Simulation summary

Task: estimate the r²SCAN-L result for CaLuNO [Pmma].
Answer: electron effective mass 0.35 m0

Task: estimate the r²SCAN+D3(BJ) result for O [P42/mnm] (remark: without LO-TO splitting).
Answer: highest-frequency Γ mode without LO–TO splitting 1618 1/cm

Q: What does MACE-MPA-0 (machine-learned potential) give for BaScCu2Si2 [P-3m1]?
A: The ΔE_f is -0.5 eV atom⁻¹.

Task: estimate the PET-OMat-S (machine-learned potential) result for SrPb2Bi [P4/mmm] (+1.6% biaxial strain parallel to (110), zero out-of-plane strain) (remark: without LO-TO splitting).
Answer: highest-frequency Γ mode without LO–TO splitting 109 1/cm

Q: What does SOGGA give for In3BP3As [R3m]?
A: The near-Fermi-level density of states (DOS, window half-width ≈ 0.2 eV) is 0.060 states/eV per atom.

Task: estimate the PBEsol result for NiF3 [Pm-3m] (in the TiF3 lattice) (remark: without LO-TO splitting).
Answer: highest-frequency Γ mode without LO–TO splitting 336 1/cm

Q: What does LDA give for TiNi2Ge [P63/mmc]?
A: The ΔE_f is -0.6 eV atom⁻¹.

Q: What does HSE06 give for Na2RhO2F [P-3m1]?
A: The computed direct band gap is 3.615 eV.

Q: What does PET-OMat-S (machine-learned potential) give for La2NiGe3 [Pmm2]?
A: The polycrystalline shear modulus in the Voigt-Reuss-Hill approximation is 45.53 GPa, the Young's modulus E in the Hill approximation is 114.0 GPa, the Poisson's ratio (Voigt–Reuss–Hill average) is 0.252, the v_L (polycrystal) is 4.487 km/s, the v_t (polycrystal) is 2.582 km/s and the Debye temperature (elastic) is 302.5 K.

Q: What does HSE06 give for ZnY2O4 [Cmcm]?
A: The computed direct band gap is 4.431 eV.

Q: What does HSE06 give for CsAgTe [P63/mmc]?
A: The computed direct band gap is 1.364 eV.

Q: What does PBEsol+DMFT give for MoPt2S6 [C2/m]?
A: The maximum PM-phase persistent d-shell moment is 1.476 μ_B and the largest instantaneous d-shell moment m_inst is 2.182 μ_B.

Q: What does SevenNet-0 (machine-learned potential) give for RbAsS2 [Cc] (+2% biaxial strain in the (010) plane, other dimensions held)?
A: The E_strain is 2.428 meV per atom and the average of the two in-plane principal stresses (tension taken as positive) is 0.520 GPa.

Task: estimate the optB86b-vdW result for Al4NAs3 [Amm2] (biaxially strained by +1.5% in the (001) plane) (remark: doubtful: the average over energy may be far from the value at the Fermi level itself, and can even change the other way).
Answer: near-Fermi-level density of states (DOS, window half-width ≈ 0.2 eV) 0.111 states/eV per atom

Task: estimate the PBEsol+SOC result for ZrTiAs2 [P63mc].
Answer: near-Fermi-level density of states (DOS, window half-width ≈ 0.2 eV) 0.399 states/eV per atom

Task: estimate the PET-OMat-S (machine-learned potential) result for Pb2Ge2STe3 [R3m] (biaxially strained by +1.2% in the (0001) plane).
Answer: atomic volume 30 A^3/atom